First-principles data

## CF3CH2CH2⁺ formation from gas-phase CF3CH2CH3 (e⁻ + CF3CH2CH3 → CF3CH2CH2⁺ + H + 2e⁻), parent molecule: 1,1,1-trifluoropropane
r2SCAN-D4//ωB97X-D3(BJ) results
0 K thermochemical limit for the reaction: 13.03 eV

## dissociative electron attachment to gas-phase Sn(OAc)2 yielding rearranged Sn(OAc)⁻ and OAc
B2GP-PLYP-D3(BJ)//ωB97X-D3(BJ) results
remark: not checked against measurements
0 K thermochemical limit for the reaction: 3.39 eV

## reaction SiCl2(PH3)(g) + e⁻ → SiCl2⁺(g) + PH3(g) + 2e⁻
PBE0-D3(BJ)//ωB97X-D3(BJ) results
remark: not checked against measurements
0 K thermochemical limit for the reaction: 9.93 eV

## electron-induced dipolar dissociation (DD) of an isolated Si(NH2) molecule into Si⁺ and [NH2]⁻
r2SCAN-D4//ωB97X-D3(BJ) results
remark: not checked against measurements
0 K thermochemical limit for the reaction: 12.06 eV

## gas-phase reaction e + RuHCl3 → RuCl3 + H⁺ + 2e
CCSD(T)//ωB97X-D3(BJ) results
remark: not checked against measurements; some of this molecule's thresholds have a large triples correction; a ground state's spin is unsure
0 K thermochemical limit for the reaction: 15.99 eV

## the gas-phase dissociative electron attachment e⁻ + SiHBr2I → SiBr2I + H⁻
CCSD(T)//ωB97X-D3(BJ) results
remark: not checked against measurements
0 K thermochemical limit for the reaction: 2.97 eV

## the gas-phase dissociative ionization e⁻ + TaCl3(NMe2) → TaCl2(NMe2)⁺ + Cl + 2 e⁻
PBE0-D3(BJ)//ωB97X-D3(BJ) results
remark: not checked against measurements
0 K thermochemical limit for the reaction: 11.06 eV

## gas-phase dissociative ionization e⁻ + allyl → CH2CHCH⁺ (rearranged) + H + 2 e⁻, parent molecule: allyl radical
ωB97M-V//ωB97X-D3(BJ) results
remark: not checked against measurements
0 K thermochemical limit for the reaction: 11.82 eV